Computed values

Q: What does r2SCAN give for monoclinic In$_2$GaAsP$_2$(010) surface (space group #9) (film thickness 12.3 Å)?
A: The surface energy is 0.69 J/m².

Task: estimate the r2SCAN result for tetragonal W-Pt compound WPt(110) surface (space group #123) (film thickness 11.6 Å) (remark: doubtful: it includes the strain energy of another functional's geometry).
Answer: surface energy 2.85 J/m²

Task: estimate the LDA result for orthorhombic vanadium titanium oxide VTiO$_4$(100) surface (space group #65) (film thickness 6.5 Å) (remark: doubtful: it includes the strain energy of another functional's geometry).
Answer: surface energy 0.66 J/m²

Task: estimate the PBE result for 15R-ZnS(11-20) surface (film thickness 3.8 Å).
Answer: surface energy 0.30 J/m²

Q: What does r2SCAN give for orthorhombic Ta-Nb-Al compound TaNb$_2$Al$_9$(001) surface (space group #71) (film thickness 5.7 Å)?
A: The surface energy is 2.15 J/m².

Q: What does MACE-MPA-0 (machine-learned potential) give for monoclinic lutetium niobium oxide LuNbO$_4$(001) surface (space group #13) (film thickness 5.2 Å)?
A: The surface energy is 0.83 J/m².

Task: estimate the LDA result for trigonal Si$_2$CGe(11-20) surface (space group #156) (film thickness 7.1 Å) (remark: doubtful: it includes the strain energy of another functional's geometry).
Answer: surface energy 0.97 J/m²

Task: estimate the PBE result for monoclinic FeTi$_2$P$_2$Cl$_2$(010) surface (space group #8) (film thickness 8.2 Å) (remark: doubtful: it includes the strain energy of another functional's geometry).
Answer: surface energy 0.58 J/m²